Calculated properties

## Si(NHSiH3)2(OH)-NHSiH3 + H3PO4 reaction in water (Si–N bond breaking, silicon nitride cluster model), 3 additional explicit water molecules, 1 M etchant, associative mechanism
PBE0-D3(BJ)/SMD//B3LYP-D4 results
remark: this method missed its lab check; the vibrations don't confirm a saddle
Gibbs energy of the first transition state relative to the separated reactants (Si-O forms, 25 °C): 41.4 kJ/mol